Calculated properties

glassy SiO₂ of low density, reaction Si-O + HCl → Si-Cl + H-O of one molecule with one Si-O bond, for one 1.62 Å Si–O bond chosen for its low-energy transition state, attacked Si coordinated by 4 O, leaving O by 2 Si, Si–O–Si angle 123°
functional: r2SCAN+rVV10
remark: this method missed its lab check on reaction energies; the glass is a bond-switching model; the attacked bond doesn't fully break
reaction energy relative to the gas-phase molecule and the pristine glass (negative = exothermic): 0.46 eV

gaseous AlCl(NCO), name: chloro(isocyanato)aluminium
functional: binary-encounter-Bethe (BEB) theory on G0W0 levels//ωB97X-D3(BJ)
remark: not checked against measurements
rate coefficient for ionization by electron impact (Maxwell–Boltzmann distribution, k_BT_e = 2 eV): 2.7e-16 m³/s
rate coefficient for ionization by electron impact (Maxwell–Boltzmann distribution, k_BT_e = 3 eV): 2.2e-15 m³/s
rate coefficient for ionization by electron impact (Maxwell–Boltzmann distribution, k_BT_e = 5 eV): 1.4e-14 m³/s
rate coefficient for ionization by electron impact (Maxwell–Boltzmann distribution, k_BT_e = 10 eV): 7.5e-14 m³/s

amorphous In-Ga-Zn-O (In:Ga:Zn = 1:1:2), O atom (bonded to 1 Ga and 3 Zn; 2.86 Å from the defect) at interstitial H (charge -1; as a hydroxyl; nearest metals Ga at 2.3 Å, Zn at 2.4 Å, In at 3.0 Å, Ga at 3.1 Å and In at 3.1 Å)
functional: DFT-r2SCAN
remark: not checked against measurements; a learned potential made the glass; it may ionize in a larger cell; metals trap two of the electrons, and in HSE06 such forms are almost never as stable as charge +1; without the cell's charged background, about 0.2 eV higher per unit of positive charge; with the core hole its sign may differ
initial-state O 1s core-level binding energy shift relative to the O average in the defect-free film: 0.57 eV
O 1s binding energy shift without final-state effects, relative to the same atom in the absence of the defect: -0.03 eV

Si(110) with a monolayer of H (one on each outermost Si atom), etch step (*Si)(*SiH)2Si(CH3) + HCl(g) → (*Si)(*SiH)SiCl(CH3) + *SiH2 (HCl breaking the Si-Si chain bond), cell area 1.25 nm²
functional: RPBE//r2SCAN+rVV10
remark: r2SCAN+rVV10 missed its lab check on barriers
E_a (from the adsorbed state): 2.03 eV
transition-state energy relative to the separated reactants: 2.07 eV
reverse barrier: 0.33 eV
largest energy rise from any state to a later one on the reaction profile (overall barrier): 2.07 eV